Q: What does PBE give for a neutral Cu-on-Al antisite in RuCuAl4 (P4/mmm) (24-atom cell, from the pure elements)?
A: The energy of formation is 0.5 eV.

Q: What does PET-OMat-S (machine-learned potential) give for a neutral Mo vacancy (site 1 of 2) in Mo2N4TaW (P2/m, #10) (relative to the pure elements, supercell of 32 atoms)?
A: The energy of formation is 0.6 eV.

Q: What does MACE-MPA-0 (machine-learned potential) give for a neutral Sn-on-Si antisite in SnSiO4 (Cmmm) (under +1% of biaxial strain in the (001) plane ({001} on the underlying tetragonal axes), 24-atom cell, from the pure elements)?
A: The energy of formation is 3.2 eV.

Q: What does WC give for a neutral In interstitial in In4GaAs5 (Cm) (30-atom cell, from the pure elements) (remark: doubtful: it includes the strain energy of another functional's geometry)?
A: The energy of formation is 2.1 eV.

Q: What does r2SCAN give for a neutral H interstitial in GaMg14Mo (Amm2, #38) (relative to the pure elements, supercell of 32 atoms) (remark: doubtful: it includes the strain energy of another functional's geometry)?
A: The energy of formation is -0.4 eV.

Task: estimate the PET-MAD-S 1.6 (machine-learned potential) result for a neutral Pt vacancy in PtSi2Zr (Pmc21, #26) (relative to the pure elements, supercell of 32 atoms).
Answer: energy of formation 2.6 eV

Task: estimate the MACE-MPA-0 (machine-learned potential) result for a neutral O vacancy (next to 4 Mg and 2 Zn) in Mg2O3Zn (P21/m, #11) (relative to the pure elements, supercell of 24 atoms).
Answer: energy of formation 6.0 eV

Q: What does MACE-MPA-0 (machine-learned potential) give for a neutral Te vacancy (next to 2 Pd and 1 Pt) in PdPtTe4 (P2/m, #10) (relative to the pure elements, supercell of 24 atoms)?
A: The energy of formation is 1.2 eV.

Q: What does PBE give for a neutral W vacancy (site 2 of 3) in NbS4Se4W3 (P3m1, #156) (relative to the pure elements, supercell of 36 atoms) (remark: doubtful: it includes the strain energy of another functional's geometry)?
A: The energy of formation is 5.1 eV.

Q: What does PBEsol give for a neutral Si vacancy in C2SiTi (P3m1, #156) (relative to the pure elements, supercell of 36 atoms)?
A: The energy of formation is 5.1 eV.

Task: estimate the r2SCAN+rVV10 result for a neutral As vacancy (site 1 of 2) in As3Sn4 (R-3m, #166) (supercell of 28 atoms, under tin-rich conditions) (remark: doubtful: it includes the strain energy of another functional's geometry).
Answer: energy of formation 1.3 eV

Q: What does MACE-MPA-0 (machine-learned potential) give for a neutral O vacancy (site 2 of 4) in MgO4Zn3 (P3m1, #156) (relative to the pure elements, supercell of 32 atoms)?
A: The energy of formation is 5.9 eV.

Q: What does PBEsol give for a neutral P vacancy in gallium phosphide (R-3m, #166) (biaxially strained by +0.75% in the (0001) plane, supercell of 28 atoms, phosphorus-rich)?
A: The energy of formation is 2.6 eV.

Task: estimate the PBE+D3(BJ) result for a neutral Ga-on-Sb antisite (next to 6 Li and 5 Zn) in GaLi2SbZn2 (Pm, #6) (relative to the pure elements, supercell of 36 atoms) (remark: doubtful: it includes the strain energy of another functional's geometry).
Answer: energy of formation 0.6 eV

Task: estimate the MACE-MPA-0 (machine-learned potential) result for a neutral C interstitial in TaVN2 (P-6m2) (36-atom cell, from the pure elements).
Answer: energy of formation 2.9 eV

Q: What does PBEsol give for a neutral Si vacancy (site 3 of 5) in CSi7 (Amm2, #38) (supercell of 32 atoms, under silicon-rich conditions)?
A: The energy of formation is 1.9 eV.